Calculated properties

CaNi2 (Fd-3m), on the lattice of CaPd2 | r²SCAN | bulk modulus 30 GPa
La3ScO6 (R3) | GGA-PBEsol | hole mass (harmonic mean over directions) 2.071 m_e
ordered Sn$_{0.5}$Si$_{0.125}$Ge$_{0.375}$ (Cm) | PET-OMAD-S (machine-learned potential) | volume 28.1 Å³ per atom
Sr2RuSnO6 (P4/mmm) | MACE-MPA-0 (machine-learned potential) (remark: without LO-TO splitting) | top optical phonon 742 cm⁻¹
sodium lithium tantalum sulfide (NaLiTa$_2$S$_6$) (R32), at 5 GPa | GGA-PBEsol | computed band gap 0.00 eV
Bi-IV (Cmce), +5.4% shear strain between [010] and [100] | rVV10 (remark: doubtful: the k-mesh, or the interpolation on it, may be too coarse) | density of states within about 0.2 eV of the Fermi level 0.552 states/eV per atom
strontium lead zirconium oxide (SrPbZr$_2$O$_6$) (I-42m) | WC | volume 13.9 Å³ per atom
HfCrN2 (P-6m2), on the lattice of HfTiN2 | LAK | density of states within about 0.2 eV of the Fermi level 0.269 states/eV per atom | spin polarisation near the Fermi level 50.23 % | largest spin moment on one atom 2.762 μB
Sc2In2YAlN6 (Cm) | LDA | mean electron mass 0.31 electron masses
GeBi$_2$Te$_4$, atomically thin sheet, uniaxial strain of -1% parallel to the shortest primitive vector | PW91 | computed smallest direct gap 1.160 eV
chromium vanadium telluride (CrVTe$_4$) (P2/m) | MACE-MPA-0 (machine-learned potential) (remark: doubtful: it includes the strain energy of another functional's geometry) | energy of formation -0.25 eV per atom
ordered Mg$_{0.5}$Zn$_{0.5}$O (R-3m), +1.6% biaxial strain parallel to (0001) | rigid-ion Morse (force field) | energy relative to the unstrained cell 5.261 meV/atom | mean in-plane stress, positive in tension 5.521 GPa
yttrium gallium germanide (YGaGe) (P-62m) | PET-OMAD-S (machine-learned potential) | lowest optical phonon at the zone centre (negative if imaginary) -56.55 cm⁻¹
CsCl-type LiPd (Pm-3m) | GGA-PBE | density of states within about 0.2 eV of the Fermi level 0.320 states/eV per atom | mean Fermi velocity 7.815 10⁵ m/s | energy relative to the P-6m2 structure 22.97 meV/atom
lead tin hafnium sulfide (Pb$_2$SnHfS$_6$) (Amm2) | MACE-MPA-0 (machine-learned potential) (remark: doubtful: it relaxed to a cell whose proportions differ from the given one's by over 8%; without LO-TO splitting) | top optical phonon 337 cm⁻¹
Ba2RuPbO6 (P4/mmm) | GGA-PBEsol | density 7.761 g/cm³ | mean distance to the nearest neighbour 2.189 Å | lattice constant a 4.163 Å | lattice constant c 8.384 Å | mean distance from the Ru site to its 6 nearest neighbours 2.026 Å
bismuth antimonate (Cmmm), same cell size and shape as BiVO$_4$ | mBJ | hole mass (harmonic mean over directions) 0.790 m_e
TaNS (P2$_1$/c) | LDA | density 9.611 g/cm³ | mean distance to the nearest neighbour 2.193 Å | lattice constant a 5.226 Å | lattice constant b 5.572 Å | lattice constant c 5.444 Å | β of the conventional cell 98.18 °
Ba3HfTi2O9 (Cmm2) | GGA-PBE (remark: doubtful: it includes the strain energy of another functional's geometry) | energy of formation -3.13 eV per atom
ordered W$_{0.25}$Mo$_{0.75}$Co (P-6m2) | MACE-MPA-0 (machine-learned potential) | lowest optical phonon at the zone centre (negative if imaginary) 40.50 cm⁻¹
CdI2-type hafnium diselenide, -3% biaxial strain parallel to (0001) | LDA | volume 22.3 Å³ per atom
MgY2SnS6 (P-6m2) | PET-OMat-S (machine-learned potential) | volume 24.7 Å³ per atom
mercury platinum arsenide (HgPtAs) (P4/nmm), at 1.5 GPa | GGA-PBE | volume 19.2 Å³ per atom
thortveitite-type In2Ge2O7 (C2/m), +1.6% uniaxial strain along [100] | HSE06@PBE | computed band gap 3.46 eV [measured: unstrained In2Ge2O7 (C2/m): band gap 4.43 eV]